In₄Ga₂P₃As₃ in P3m1; DFT-r2SCAN; lowest optical phonon frequency at Γ (imaginary shown as negative) 32.74 1/cm; κ_l,avg (300 K) 17.34 W/m·K; κ_ph(300 K) perpendicular to the c axis 19.43 W/m·K; isotopically pure lattice thermal conductivity κ_pure at 300 K, averaged over x, y and z 17.45 W/m·K